DFT results

| Formula | Space group | Theory | Remark | Energy of mixing from WO3 and WS3 in the Pm-3m structure [meV/atom] |
|---|---|---|---|---|
| W2S5O | I4/mmm | SCAN | doubtful: it includes the strain energy of another functional's geometry | 44.63 |
| WS2O | P4/mmm | SCAN | doubtful: it includes the strain energy of another functional's geometry | -10.70 |
| WSO2 | P4/mmm | revTPSS | doubtful: it includes the strain energy of another functional's geometry | 12.74 |